{"formula": "pseudomorphic Si0.5Ge0.5/Si(001)", "case": "Ge atom (bonded to 3 Si at 2.37 to 2.41 Å and 1 Ge at 2.44 Å; 3.8 Å from the defect's centre; 4.9 Å into the Si0.5Ge0.5 from the interface) at a Ge vacancy (charge -1; spin moment 1 μB; 2.1 Å into the Si0.5Ge0.5 from the interface) in a stack", "xc": "PBEsol ΔSCF on HSE06 geometries", "remark": "atoms' shifts narrowly missed their lab check; one small model of the interface", "Ge 2p binding energy shift due to initial-state effects, relative to the line averaged over the Si0.5Ge0.5 interior before the defect is introduced [eV]": -0.26, "screening contribution to the Ge 2p core-level shift, referenced to the average inside the Si0.5Ge0.5 without the defect [eV]": -0.04}
{"formula": "2H-phase MoSe2 (P63/mmc) with 1% Cl-for-Se substitution (dopant concentration 3.2×10²⁰ cm⁻³)", "case": "bulk, neutral dopants in a periodic supercell, pristine r2SCAN+rVV10 lattice constants, 3m site symmetry, SOC neglected", "xc": "r2SCAN on r2SCAN+rVV10 geometries", "remark": "the same calculation in HSE06 missed its lab check; another form is close in energy, and other methods may prefer it", "calculated bandgap shift upon doping, measured between the host-like band edges [eV]": -0.024}